Compound; Case; Functional; Remark; Result
rutile-structured TiO2 with 1 aluminum substituted for titanium and 1 interstitially incorporated hydrogen per 8 formula units; lowest-energy site configuration examined, film of (110) orientation biaxially strained to 0%, P1 space group, axes as in ideal rutile with b ≥ a, single domain at 0 K with the cell held fixed; r2SCAN+rVV10 with PBEsol's Born charges and ε∞; "this method missed its lab check; the cell is polar, so this may be a frozen ferroelectric's response; undoped rutile TiO2 comes out much too soft"; "mean static permittivity 97.3; static permittivity normal to the film 90.8; static permittivity along a 77.3; static permittivity along b 88.9; static permittivity along c 126"
t-phase Hf0.5Zr0.5O2 (P42/nmc) with 3.12% Be (cation-site basis) and 1.56% compensating O vacancies (O-site basis); in-plane cell vectors of the polar phase's (111) plane scaled by 0% biaxial strain, own orientation of lowest energy, one special quasi-random Zr16Hf15BeO63 cell; LDA; the same calculation in r2SCAN+rVV10 missed its lab check; "mean static permittivity (at fixed strain) 40.2; static permittivity normal to the film (at fixed strain, with its fourfold axis at about 55° to the film's normal) 36.2; lowest principal static permittivity (at fixed strain) 20.9; middle principal static permittivity (at fixed strain) 43.0; highest principal static permittivity (at fixed strain) 56.6"
Ruddlesden-Popper phase Ba2ZrO4; monodomain I4/mmm phase under (001) epitaxial strain of 0%, referred to ideal Ruddlesden-Popper axes a ≤ b, fixed-strain response at 0 K; r2SCAN+rVV10 with PBEsol's Born charges and ε∞; "not checked against measurements; functionals give different space groups"; "mean static permittivity 33.6; static permittivity normal to the film 19.7; static permittivity along a 40.6; static permittivity along b 40.6; static permittivity along c 19.7"
P21/c monoclinic phase of HfO2 with C dopants occupying 6.25% of cation sites; zero external stress, random alloy modelled by one Hf30C2O64 SQS; HSE06; -; "mean static permittivity (at fixed strain) 16.0; lowest principal static permittivity (at fixed strain) 14.2; middle principal static permittivity (at fixed strain) 16.6; highest principal static permittivity (at fixed strain) 17.2"
Mg-substituted m-phase Hf0.5Zr0.5O2 (P21/c) with a Mg cation fraction of 3.12% and a compensating O-vacancy fraction of 1.56%; in-plane cell vectors of the polar phase's (001) plane scaled by +2% biaxial strain, own orientation of lowest energy, one special quasi-random Zr16Hf15MgO63 cell; PBEsol; not checked against measurements; "mean static permittivity (at fixed strain) 19.0; static permittivity normal to the film (at fixed strain, with its long axis in the film's plane and its twofold axis in the film's plane) 21.5; mean optical permittivity 5.04; lowest principal static permittivity (at fixed strain) 16.1; middle principal static permittivity (at fixed strain) 19.4; highest principal static permittivity (at fixed strain) 21.6"
Hf0.5Zr0.5O2:La (Pca2₁, 6.25% cation-site substitution, 1.56% of O sites vacant for charge balance); (001) film, 0% epitaxial strain, one Hf15Zr15La2O63 SQS supercell; r²SCAN; not checked against measurements; "mean static permittivity (at fixed strain) 24.7; static permittivity normal to the film (at fixed strain) 26.4; mean optical permittivity 4.83; static permittivity along the long axis a (at fixed strain) 21.7; static permittivity along b (at fixed strain) 25.9; static permittivity along the polar axis c (at fixed strain) 26.4"
tetragonal (P42/nmc) HfO2 with Sn on 37.5% of the cation sites; stress-free, one quasi-random Hf20Sn12O64 cell; LDA; "the same calculation in r2SCAN+rVV10 missed its lab check; the tetragonal cell is distorted, and is tetragonal only on average; linear only in small fields"; "mean static permittivity (at fixed strain) 39.3; lowest principal static permittivity (at fixed strain) 17.2; middle principal static permittivity (at fixed strain) 48.3; highest principal static permittivity (at fixed strain) 52.3"
Gd-substituted m-phase Hf0.5Zr0.5O2 (P21/c) with a Gd cation fraction of 12.5% and a compensating O-vacancy fraction of 3.12%; zero external stress, random alloy modelled by one Hf14Zr14Gd4O62 SQS; LDA; -; "mean static permittivity (at fixed strain) 18.3; lowest principal static permittivity (at fixed strain) 15.6; middle principal static permittivity (at fixed strain) 18.7; highest principal static permittivity (at fixed strain) 20.4"
monoclinic (P21/c) HfO2 with Ca on 3.12% of the cation sites and Nb on 6.25% of the cation sites; stress-free, one quasi-random Hf29Nb2CaO64 cell; LDA; -; "mean static permittivity (at fixed strain) 18.3; lowest principal static permittivity (at fixed strain) 14.7; middle principal static permittivity (at fixed strain) 19.1; highest principal static permittivity (at fixed strain) 21.1"
HfO2:Ca (Pca2₁, 6.25% cation-site substitution, 3.12% of O sites vacant for charge balance); (111) film, -2% epitaxial strain, one Hf30Ca2O62 SQS supercell; r²SCAN; not checked against measurements; "mean static permittivity (at fixed strain) 20.5; static permittivity normal to the film (at fixed strain) 22.7; mean optical permittivity 4.59; static permittivity along the long axis a (at fixed strain) 18.4; static permittivity along b (at fixed strain) 20.8; static permittivity along the polar axis c (at fixed strain) 22.3"
cation-codoped polar orthorhombic HfO2 containing Al (6.25% of cation sites) and Ta (6.25% of cation sites); (001) film, -2% epitaxial strain, one Hf28Al2Ta2O64 SQS supercell; r2SCAN+rVV10; not checked against measurements; "mean static permittivity (at fixed strain) 20.0; static permittivity normal to the film (at fixed strain) 21.3; mean optical permittivity 4.74; static permittivity along the long axis a (at fixed strain) 17.7; static permittivity along b (at fixed strain) 20.9; static permittivity along the polar axis c (at fixed strain) 21.3"
polar orthorhombic (Pca21) ZrO2 with Si on 3.12% of the cation sites and uncompensated vacancies on 1.56% of the O sites; stress-free, one quasi-random Zr31SiO63 cell; r²SCAN; not checked against measurements; "mean static permittivity (at fixed strain) 26.2; mean optical permittivity 5.24; static permittivity along the long axis a (at fixed strain) 21.9; static permittivity along b (at fixed strain) 28.8; static permittivity along the polar axis c (at fixed strain) 27.9"
ZrO2:Al,Ge (P21/c monoclinic), Al on 6.25% and Ge on 3.12% of cation sites, compensating vacancies on 1.56% of O sites; zero external stress, random alloy modelled by one Zr29Al2GeO63 SQS; HSE06; -; "mean static permittivity (at fixed strain) 19.2; lowest principal static permittivity (at fixed strain) 16.9; middle principal static permittivity (at fixed strain) 19.6; highest principal static permittivity (at fixed strain) 21.2"
tetragonal (P42/nmc) ZrO2 with Ce on 6.25% of the cation sites, with the dopants filling adjacent cation planes in turn, normal to the polar phase's c axis; stress-free, Zr30Ce2O64 cell; PBEsol; the same calculation in r2SCAN+rVV10 missed its lab check; "mean static permittivity (at fixed strain) 50.0; lowest principal static permittivity (at fixed strain) 21.0; middle principal static permittivity (at fixed strain) 62.9; highest principal static permittivity (at fixed strain) 66.2"
polar orthorhombic (space group No. 29) ZrO2 with Al on 6.25% of cation sites, compensating V_O on 1.56% and uncompensated V_O on 3.12% of O sites; zero external stress, random alloy modelled by one Zr30Al2O61 SQS; LDA; not checked against measurements; "mean static permittivity (at fixed strain) 26.3; mean optical permittivity 6.12; static permittivity along the long axis a (at fixed strain) 21.4; static permittivity along b (at fixed strain) 27.3; static permittivity along the polar axis c (at fixed strain) 30.3"
tetragonal (P42/nmc) ZrO2 with Ba on 6.25% of the cation sites and compensating vacancies on 3.12% of the O sites; clamped to the polar phase's (001) plane at -2% biaxial strain, in its own lowest orientation, one quasi-random Zr30Ba2O62 cell; r²SCAN; "the same calculation in r2SCAN+rVV10 missed its lab check; the tetragonal cell is distorted, and is tetragonal only on average"; "mean static permittivity (at fixed strain) 36.3; static permittivity normal to the film (at fixed strain, with its fourfold axis along the film's normal) 25.9; lowest principal static permittivity (at fixed strain) 25.9; middle principal static permittivity (at fixed strain) 36.1; highest principal static permittivity (at fixed strain) 46.7"
tetragonal (P42/nmc) Hf0.5Zr0.5O2 with Sc on 6.25% of the cation sites and compensating vacancies on 1.56% of the O sites; clamped to the polar phase's (001) plane at -1% biaxial strain, in its own lowest orientation, one quasi-random Hf15Zr15Sc2O63 cell; r2SCAN+rVV10; this method missed its lab check; "mean static permittivity (at fixed strain) 47.8; static permittivity normal to the film (at fixed strain, with its fourfold axis in the film's plane) 64.3; lowest principal static permittivity (at fixed strain) 18.8; middle principal static permittivity (at fixed strain) 58.2; highest principal static permittivity (at fixed strain) 66.5"
t-ZrO2 (space group P42/nmc) with uncompensated vacancies on 1.56% of the O sublattice; in-plane lattice fixed to that of the (111)-oriented polar phase under -2% biaxial strain, own lowest-energy orientation, Zr32O63 supercell; LDA; the same calculation in r2SCAN+rVV10 missed its lab check; "mean static permittivity (at fixed strain) 40.4; static permittivity normal to the film (at fixed strain, with its fourfold axis at about 55° to the film's normal) 51.8; lowest principal static permittivity (at fixed strain) 20.3; middle principal static permittivity (at fixed strain) 37.0; highest principal static permittivity (at fixed strain) 63.7"
Ca-substituted m-phase Hf0.5Zr0.5O2 (P21/c) with a Ca cation fraction of 3.12% and a compensating O-vacancy fraction of 1.56%; in-plane cell vectors of the polar phase's (111) plane scaled by -1% biaxial strain, own orientation of lowest energy, one special quasi-random Zr16Hf15CaO63 cell; PBEsol; "not checked against measurements; the monoclinic phase is strongly distorted"; "mean static permittivity (at fixed strain) 23.8; static permittivity normal to the film (at fixed strain, with its long axis at about 55° to the film's normal, its twofold axis at about 55° to the film's normal and the normal within its acute angle) 22.2; mean optical permittivity 5.06; lowest principal static permittivity (at fixed strain) 17.0; middle principal static permittivity (at fixed strain) 22.9; highest principal static permittivity (at fixed strain) 31.6"
t-HfO2 (P42/nmc); in-plane cell vectors of the polar phase's (011) plane scaled by +3% biaxial strain, own orientation of lowest energy; r2SCAN+rVV10; "this method missed its lab check; the tetragonal cell is distorted, and is tetragonal only on average"; "mean static permittivity (at fixed strain) 25.0; static permittivity normal to the film (at fixed strain, with its fourfold axis in the film's plane) 31.2; lowest principal static permittivity (at fixed strain) 18.3; middle principal static permittivity (at fixed strain) 25.4; highest principal static permittivity (at fixed strain) 31.2"
polar orthorhombic (Pca21) HfO2 with Mg on 3.12% of the cation sites and compensating vacancies on 1.56% of the O sites; (111) film at -2% biaxial strain, one quasi-random Hf31MgO63 cell; r2SCAN+rVV10; not checked against measurements; "mean static permittivity (at fixed strain) 19.9; static permittivity normal to the film (at fixed strain) 21.4; mean optical permittivity 4.67; static permittivity along the long axis a (at fixed strain) 17.6; static permittivity along b (at fixed strain) 20.8; static permittivity along the polar axis c (at fixed strain) 21.1"
P21/c monoclinic phase of Hf0.5Zr0.5O2 with Ge dopants occupying 6.25% of cation sites; in-plane cell vectors of the polar phase's (111) plane scaled by +1% biaxial strain, own orientation of lowest energy, one special quasi-random Hf15Zr15Ge2O64 cell; PBEsol; "not checked against measurements; the monoclinic phase is strongly distorted"; "mean static permittivity (at fixed strain) 36.2; static permittivity normal to the film (at fixed strain, with its long axis at about 55° to the film's normal, its twofold axis at about 55° to the film's normal and the normal within its acute angle) 24.5; mean optical permittivity 5.11; lowest principal static permittivity (at fixed strain) 18.6; middle principal static permittivity (at fixed strain) 27.2; highest principal static permittivity (at fixed strain) 62.6"
P21/c monoclinic phase of ZrO2 with Ge dopants occupying 6.25% of cation sites; in-plane cell vectors of the polar phase's (111) plane scaled by +2% biaxial strain, own orientation of lowest energy, one special quasi-random Zr30Ge2O64 cell; PBEsol; not checked against measurements; "mean static permittivity (at fixed strain) 22.0; static permittivity normal to the film (at fixed strain, with its long axis at about 55° to the film's normal, its twofold axis at about 55° to the film's normal and the normal within its obtuse angle) 22.4; mean optical permittivity 5.45; lowest principal static permittivity (at fixed strain) 18.2; middle principal static permittivity (at fixed strain) 23.4; highest principal static permittivity (at fixed strain) 24.5"
Hf0.75Zr0.25O2:Sr (Pca2₁, 6.25% cation-site substitution, 3.12% of O sites vacant for charge balance); zero external stress, random alloy modelled by one Hf23Zr7Sr2O62 SQS; PBEsol; -; "mean static permittivity (at fixed strain) 23.3; static permittivity along the long axis a (at fixed strain) 21.3; static permittivity along b (at fixed strain) 24.1; static permittivity along the polar axis c (at fixed strain) 24.6"
monoclinic (P21/c) Hf0.5Zr0.5O2; clamped to the polar phase's (011) plane at +1% biaxial strain, in its own lowest orientation, one quasi-random Hf16Zr16O64 cell; r²SCAN; not checked against measurements; "mean static permittivity (at fixed strain) 20.5; static permittivity normal to the film (at fixed strain, with its long axis in the film's plane and its twofold axis at about 45° to the film's normal) 22.7; mean optical permittivity 4.75; lowest principal static permittivity (at fixed strain) 15.3; middle principal static permittivity (at fixed strain) 22.7; highest principal static permittivity (at fixed strain) 23.5"
Ti-site-substituted SrTiO3 in the perovskite structure (1 Zr per 4 f.u.); (111) film clamped to the lattice of SrRuO3, space group P1, pseudocubic axes a ≤ b ≤ c, single domain at 0 K and fixed strain; PBEsol; "the same calculation in r2SCAN+rVV10 missed its lab check; functionals disagree over twofold along one direction; for one orientation of the dopants; the cell is polar, so this may be a frozen ferroelectric's response; omits the quantum motion that keeps real SrTiO3 non-polar"; "mean static permittivity 120; static permittivity normal to the film 128; static permittivity along a 158; static permittivity along b 148; static permittivity along c 52.6"
Pca21-phase Hf0.5Zr0.5O2 doped with 6.25% La and 3.12% Si (cation-site basis) and containing 1.56% compensating O vacancies (O-site basis); zero external stress, random alloy modelled by one Zr15Hf14La2SiO63 SQS; r2SCAN+rVV10; -; "mean static permittivity (at fixed strain) 24.0; static permittivity along the long axis a (at fixed strain) 20.8; static permittivity along b (at fixed strain) 25.8; static permittivity along the polar axis c (at fixed strain) 25.6"
perovskite-structured SrZrO3; monodomain Pnma phase, (110) film biaxially strained by +2%, pseudocubic setting with a ≤ b, fixed-strain response at 0 K; LDA; not checked against measurements; "mean static permittivity 39.3; static permittivity normal to the film 33.0; static permittivity along a 33.6; static permittivity along b 33.6; static permittivity along c 50.9"
P42/nmc-phase ZrO2 with 12.5% Y and 6.25% Ti cation substitution, compensated by vacancies on 3.12% of the O sites; zero external stress, random alloy modelled by one Zr26Y4Ti2O62 SQS; LDA; "the same calculation in r2SCAN+rVV10 missed its lab check; the cell is held, and may deform if free"; "mean static permittivity (at fixed strain) 31.7; lowest principal static permittivity (at fixed strain) 27.8; middle principal static permittivity (at fixed strain) 32.6; highest principal static permittivity (at fixed strain) 34.8"
SrTiO3 perovskite (2 Na_Sr + 1 O vacancy per 4 f.u.); lowest-energy config. found, zero-stress cell, s.g. Cm, pc axes a ≤ b ≤ c, monodomain, const. strain, 0 K; r2SCAN+rVV10 with PBEsol's Born charges and ε∞; "this method missed its lab check; omits the quantum motion that keeps real SrTiO3 non-polar"; "mean static permittivity 27.4; static permittivity along a 42.7; static permittivity along b 20.2; static permittivity along c 19.3"
anatase TiO2 with 1 Ta for Ti and 1 N for O in 8 formula units; lowest arrangement found, stress-free, space group Cm, the ideal anatase cell's axes a ≤ b, single domain at 0 K and fixed strain; r2SCAN+rVV10 with PBEsol's Born charges and ε∞; this method missed its lab check; "mean static permittivity 49.5; static permittivity along a 55.5; static permittivity along b 66.3; static permittivity along c 26.6"
cation-codoped polar orthorhombic ZrO2 containing Mg (3.12% of cation sites) and W (3.12% of cation sites); zero external stress, random alloy modelled by one Zr30MgWO64 SQS; HSE06; -; "mean static permittivity (at fixed strain) 25.9; static permittivity along the long axis a (at fixed strain) 21.3; static permittivity along b (at fixed strain) 27.7; static permittivity along the polar axis c (at fixed strain) 28.6"